DFT results

HfSiO4 (I41/amd), N on O's site next to interstitial H, in its lowest form at each charge; r²SCAN (remark: not checked against measurements); minimum principal component of the elastic dipole tensor for q = 0 (positive = expansive): 2.5 eV; P_2 (q = 0), elastic dipole tensor eigenvalue with P_1 ≤ P_2 ≤ P_3 (positive for expansion): 4.0 eV; maximum eigenvalue of the elastic dipole tensor P_ij for q = 0 (positive = expansive): 7.2 eV
GaAs, carbon-vacancy pair (C_As–V_As), net spin 0 μB at charge +2 and 1 μB at charge +1; HISS + one-dimensional multiphonon theory with HSE06 coupling (remark: one charge is never the lowest (negative U); from an extrapolated curve; such values missed their lab check badly, and real capture can be far faster); hole capture cross-section σ_p at 300 K via direct multiphonon emission, defect charge q = +1 before capture: 2.9e-16 cm²
H/Si(111) (initially one H atop each surface Si) with 1.7 × 10¹⁴ cm⁻² of added HF, recoil ejection of F from the surface, kick along the outward normal to the F atom, which has 1 F-Si bond to the surface and lies 0.10 Å below the highest atom, 1.15 nm² cell at 0 K; r²SCAN (remark: this method missed its lab check on differences between elements' cohesive energies); energy required to fully detach neutral F without re-optimisation of any atomic positions: 6.57 eV
Se-doped wurtzite Zn0.67Mg0.33O (8.33% anion substitution), stress-free, one quasi-random Zn32Mg16O44Se4 cell, lowest unconstrained path found for polarization reversal in 48 formula units; LDA (remark: not checked against measurements); ferroelectric switching barrier: 52.7 meV per formula unit
SiO2(101) (α-cristobalite, OSiMe3: 2.4 nm⁻², OH: 2.4 nm⁻²), C atom (in a molecule with no bond to the surface; bonded to 4 C) of intact adsorbed tBuCOOH, coverage 0.61 per nm²; r2SCAN ΔSCF on r2SCAN+rVV10 geometries (remark: not checked against measurements; one of several forms of this termination; at best metastable, as a reacted form is lower); core-level C 1s binding-energy shift (relative to C bonded to 4 C in gaseous tBuCOOH): -0.76 eV; initial-state part of the C 1s shift (relative to C bonded to 4 C in gaseous tBuCOOH): -0.02 eV; final-state (screening) part of the C 1s shift (relative to C bonded to 4 C in gaseous tBuCOOH): -0.74 eV
GaN, zinc-vacancy pair (Zn_Ga–V_Ga), charge -1, spin 3/2, about C1 symmetry, nucleus: Ga with 4 N at 1.93 to 1.95 Å, 5.16 Å from the atom with the most spin; HSE06 (remark: the isotropic part lacks core polarization); gallium-69 hyperfine parameter along the principal axis of weakest coupling: -31.3 MHz; intermediate-magnitude principal value of the ⁶⁹Ga hyperfine tensor: -34.0 MHz; principal value of A(⁶⁹Ga) with the greatest magnitude: -34.9 MHz
formation of cyclo[CCHCH2CHCCHCH2CH]* and H* from cyclo[CCH2CH2CHCCHCH2CH]* on the Pt(111) facet; r2SCAN+rVV10//rev-vdW-DF2 (remark: the same calculation in rev-vdW-DF2 missed its lab check); E_TS − E_IS, with the adsorbed reactant as initial state: 0.75 eV
adsorbate-free Ir (111) facet, C atom (in C7H9; bonded to H and 2 C, and to Ir of the surface; C-C 1.44 to 1.48 Å, C-surface Ir 2.19 Å; one of 3 alike) of the adsorbed product of the step Ru(EtCp)2 → Ru(EtCp)* + EtCp*, coverage 0.98 per nm²; r2SCAN ΔSCF on r2SCAN+rVV10 geometries (remark: not checked against measurements; the product may have lower forms); core-level C 1s binding-energy shift (relative to C bonded to H, 2 C and Ru in gaseous Ru(EtCp)2, the lower in binding energy of 2 such, after adding the adsorbate-free surface's work function): 0.01 eV; initial-state part of the C 1s shift (relative to C bonded to H, 2 C and Ru in gaseous Ru(EtCp)2, the lower in binding energy of 2 such, after adding the adsorbate-free surface's work function): 2.30 eV; final-state (screening) part of the C 1s shift (relative to C bonded to H, 2 C and Ru in gaseous Ru(EtCp)2, the lower in binding energy of 2 such, after adding the adsorbate-free surface's work function): -2.29 eV